an O vacancy near the interface of HfO2 on Ge(001) (0.4 Å into the amorphous HfO2 from interface 1, the upper (001) face of Ge against HfO2, at a site bonded to 2 Ge + 1 Hf, Fermi level at the VBM of Ge, against O2 molecules) was studied in r2SCAN (remark: one site in one model; includes a wider rearrangement of the stack; the carrier is trapped on other atoms nearby; not checked against measurements), where its formation energy (charge +1) equals 3.67 eV.